Computed values

| formula | symmetry | case | method | calculated band gap [eV] |
|---|---|---|---|---|
| hexagonal SiSn(10-10) surface | P6_3mc, no. 186 | H-capped slab of thickness 11.0 Å | r²SCAN+D3(BJ) | 1.01 |